Compound	Symmetry	Method	Calculated lowest direct bandgap [eV]
Br3FH2Y2	P3m1	MN12-SX	4.823
AsS3Tl3	R3m	GW (G0W0@PBE)	1.299